Simulation summary

At the HSE level, the Fe_Y defect in cubic Y2O3 (space group Ia-3) (charge +2, spin 3/2, on the Y site with 6 O at a mean 2.28 Å, about S6 symmetry, nucleus: Y with 6 O at 2.21 to 2.42 Å, 3.47 Å from the atom with the most spin, mean of 6 alike) (remark: hardly checked against measurements for such a metal; the isotropic part lacks core polarization) shows an isotropic ⁸⁹Y hyperfine coupling a of -2.33 MHz and an axial ⁸⁹Y hyperfine coupling b (A∥ = a + 2b) of -0.34 MHz.